First-principles data

compound  space group  system  functional  total magnetic moment per atom [μ_B/atom]
TaWV2S8  Pmm2  +0.8% biaxial strain in the (010) plane  r2SCAN meta-GGA  0.21
Ga₂Ir₂Gd  I4/mmm, tetragonal  -2% [001] uniaxial strain  PBEsol+SOC  1.41